Computed values

Compound & Case & Method & Remark & Ga(film)–Si(electrode) contacts per unit interface area [per nm²] & d$_{min}$(Ga_film–Si_electrode) [Å] & avg. contact length, film Ga to electrode Si [Å] \\
\hline
zero-bias junction of w-GaN(0001) with Si-terminated CoSi$_2$(111) on both sides & 8 cation planes thick, fluorite-type CoSi2 strained to fit the film, abrupt single-domain model, at the interface that the polarization points away from & r²SCAN+rVV10 & not checked against measurements; an electrode reconstructed & 2.9 & 2.77 & 2.77 \\